{"formula": "Cs₂Li₂SeS(101̄2) slab", "sg": "P6̄m2, no. 187", "xc": "HSE06, as a correction to r2SCAN", "remark": "about 0.3 eV less on a face of like energy", "electron affinity χ calculated with HSE06 [eV]": 1.00, "IP (HSE06, most stable facet) [eV]": 3.94}
{"formula": "scandium titanium oxide (Sc₂TiO₅)", "sg": "Cmc2₁, no. 36", "case": "(110) facet", "xc": "HSE06, as a correction to r2SCAN", "electron affinity χ calculated with HSE06 [eV]": 2.41, "HSE06 ionization potential [eV]": 7.40}
{"formula": "monoclinic LaTaO4", "sg": "P21/c", "case": "(100) surface", "xc": "HSE06, as a correction to r2SCAN", "electron affinity χ calculated with HSE06 [eV]": 1.91, "HSE06 ionization potential [eV]": 6.96}
{"formula": "potassium radium barium oxide (K₂Ra₂BaO₄)", "sg": "C2/m, no. 12", "case": "(001) facet", "xc": "HSE06, as a correction to r2SCAN", "electron affinity χ calculated with HSE06 [eV]": 0.39, "IP (HSE06, most stable facet) [eV]": 2.73}